Calculated properties

1. low-density amorphous InGaZnO4 (5.24 g/cm³), O atom (bonded to 1 In and 2 Ga at 1.79 to 2.26 Å), pristine structure from quench run 3: r2SCAN with semicore states (remark: such values missed their lab check; a learned potential made the glass) nuclear quadrupole coupling constant C_Q of ¹⁷O -5.42 MHz
2. amorphous 2:1:1 indium-gallium-zinc oxide, O atom (bonded to 1 In, 1 Ga and 1 Zn; 3.99 Å from the defect) at interstitial H (charge +1; as a hydroxyl; nearest metals In at 2.6 Å, Ga at 2.6 Å, In at 2.6 Å, Ga at 2.6 Å and In at 2.9 Å): HSE06 on r2SCAN geometries (remark: such values missed their lab check; a learned potential made the glass; includes a lasting rearrangement of the glass; the sign means little, as η is near 1) nuclear quadrupole coupling constant C_Q of ¹⁷O -5.44 MHz
3. amorphous 3:1:1 indium-gallium-zinc oxide, O atom (of a hydroxyl; neighbours In at 2.12 Å (which has 5 O), In at 2.31 Å (6 O); H at 0.979 Å; 0.98 Å from the defect) at interstitial H (charge +1; as a hydroxyl; nearest metals In at 2.5 Å, Ga at 2.6 Å, In at 2.7 Å, In at 2.7 Å and In at 2.8 Å): r²SCAN (remark: such values missed their lab check; a learned potential made the glass) nuclear quadrupole coupling constant C_Q of ¹⁷O -5.32 MHz, electric field gradient asymmetry parameter 0.47